Formula	Space group	Case	Functional	Remark	Result
AuSbV2O7	C2	-	LDA+U	doubtful	hole effective mass m$_{h}$* harmonically averaged over directions 1.931 m_e
Al$_{2}$Bi$_{5}$LaO$_{12}$	Cm	-	mBJ	doubtful	hole effective mass m$_{h}$* harmonically averaged over directions 2.598 m_e
GeSb$_{4}$SnTe$_{8}$	-	2D sheet, biaxially strained in plane by +1%	LDA	-	hole effective mass m$_{h}$* harmonically averaged over directions 0.350 m_e; ΔE vs. the undeformed cell 1.604 meV/atom; average in-plane stress σ$_{2D}$ (+ tensile, − compressive) 1.123 N/m
ZrHfO4	I-4m2	on the lattice of ZrTiO4	r2SCAN+rVV10	doubtful	hole effective mass m$_{h}$* harmonically averaged over directions 2.458 m_e
WMo3Te8	P-6m2	+3% uniaxial strain along [1-100]	rVV10	-	hole effective mass m$_{h}$* harmonically averaged over directions 1.404 m_e; ΔE vs. the undeformed cell 7.377 meV/atom; σ (uniaxial, tension positive) 2.903 GPa
MgO$_{6}$Si$_{2}$Zn	R3	-	r2SCAN	-	hole effective mass m$_{h}$* harmonically averaged over directions 2.151 m_e
Cd$_{2}$PbSSe$_{2}$	P$\bar{3}$m1	-	GLLB-SC	-	hole effective mass m$_{h}$* harmonically averaged over directions 0.549 m_e
GaAlAsSb	P3m1	-	PBE+D3	doubtful: the gap is so narrow that the bands may be inverted	hole effective mass m$_{h}$* harmonically averaged over directions 0.109 m_e
W4S3Se5	P3m1	-	revTPSS	-	hole effective mass m$_{h}$* harmonically averaged over directions 0.833 m_e
PbSbAsO6	P-31c	-1.2% biaxial strain in the (0001) plane	PBEsol	-	hole effective mass m$_{h}$* harmonically averaged over directions 0.629 m_e; ΔE vs. the undeformed cell 3.879 meV/atom; half-trace of the in-plane stress tensor (compression negative) -3.645 GPa
ScTlS2	P63/mmc	+5.4% shear strain between [0001] and [1-100]	r2SCAN	-	hole effective mass m$_{h}$* harmonically averaged over directions 0.348 m_e; ΔE vs. the undeformed cell 5.510 meV/atom; shear stress component 1.358 GPa
CSi$_{3}$	P3	-	mBJ	-	hole effective mass m$_{h}$* harmonically averaged over directions 0.466 m_e
BrCu	-	2D sheet	PBEsol	doubtful	hole effective mass m$_{h}$* harmonically averaged over directions 1.525 m_e
Mo$_{2}$Se$_{3}$Te	P3m1	under biaxial strain of +2.4% in the (0001) plane, other dimensions fixed	PBE+D2	-	hole effective mass m$_{h}$* harmonically averaged over directions 0.934 m_e
O$_{4}$SiTi	C222$_{1}$	constrained to the GeSiO$_{4}$ lattice	PBEsol	-	hole effective mass m$_{h}$* harmonically averaged over directions 2.829 m_e
orthorhombic N$_{2}$SiZn	-	-	PBE	-	hole effective mass m$_{h}$* harmonically averaged over directions 1.183 m_e